{"compound": "one hydrogen atom at an oxygen vacancy site in a-InGaZnO4 (cooling rate of 270 K/ps)", "system": "q = -1, H–In = 1.85 Å, H–Ga = 1.93 Å, nearest O at 2.53 Å from H", "method": "DFT (r2SCAN)", "remark": "a learned potential made the glass; this method's wavenumbers just missed their lab check", "highest harmonic wavenumber of H [cm-1]": 1387, "Bader charge of H [e]": -0.45}